DFT results

| formula | case | method | remark | As 3d5/2 binding energy (referenced to the vacuum level of the adsorbate-free surface, calibrated to one measured line) [eV] |
|---|---|---|---|---|
| bare In0.5Ga0.5As(110) surface | surface As atom (bonded to Ga and As, and to Cl of the adsorbate; 0.1 Å above the adsorbate-free surface's top heavy atom) beside reacted ClF3 (split into Cl (on As and In), F (on Ga), F (on In) and F (on Ga and In)), coverage 0.69 × 10¹⁴ cm⁻² | r2SCAN ΔSCF on r2SCAN+rVV10 geometries | its lab check passed, but had no case like this; the alloy is an ordered stand-in; its calibration, in a metal, may not carry over; other products may be lower; less sure, as electrons probably drifted into a level that the hole pulls down | 46.90 |